First-principles data

Calculations on tetragonal ZrTiTc in No. 107 with DFT-r2SCAN yield an enthalpy of formation of -0.32 eV/atom.
With DFT-r2SCAN, we obtain for tetragonal Ba<sub>2</sub>CuIrN<sub>2</sub> in No. 136 an enthalpy of formation of -0.49 eV/atom.